[WC] RbKNaTiOF5 in Imm2 (remark: doubtful: it includes the strain energy of another functional's geometry): mixing enthalpy with respect to I4mm K2NaTiOF5 and I4mm Rb2NaTiOF5 = 1.060 meV atom⁻¹